With r2SCAN + SOC, we obtain for Tl2CuCrS4 [Fddd] a MAE density of 0.10 MJ/m³ and a magnetic anisotropy energy (MAE) of 0.12 meV per magnetic atom. Calculations on the cubic C (100)/Pb2ZrTiO6 (110) [perovskite (100)] heterointerface with r2SCAN+rVV10 with HSE06 band edges yield a valence-band edge of C above that of Pb2ZrTiO6 of 1.15 eV and a conduction-band edge of C above that of Pb2ZrTiO6 of 3.35 eV. With r2SCAN + SOC, we obtain for Ba2VH6 [Fm-3m] an orbital magnetic moment of vanadium with spins along c of -0.027 μB and an orbital moment per V atom (M ∥ a) of -0.027 μB. With r²SCAN, we obtain for CuAuSe3S [P21/m, #11] an abs(CQ) for Au of 340 MHz and a highest NQR transition frequency for Au of 171 MHz. With r2SCAN with HSE06 band edges, we obtain for Cl on O's site in Cd3SiO5 [P4/nmm] (site 2c at 0.25 0.25 0.89, in the growth that favours it most) (remark: further charges may be stable; Its formation energy is below zero at every Fermi level, so either the crystal takes up this defect in bulk, or a competing phase that would limit it isn't listed) an E_f(q = 0, EF = E_VBM) of -0.12 eV. With HSE06, we obtain for Fe2OsCl8 [P-1, #2] a calculated minimum direct band gap of 1.31 eV. Calculations on MgIrP [P21/c, #14] with r²SCAN yield an abs(CQ) for Ir of 117 MHz and a highest NQR transition frequency for Ir of 65.8 MHz. With r²SCAN, we obtain for BaCa2Cu [P4/mmm, #123] a Ba-5d N(EF) per eV per Ba atom of 0.61, a Ca-3d N(EF) per eV per Ca atom of 0.40 and a Cu-3d N(EF) per eV per Cu atom of 0.040.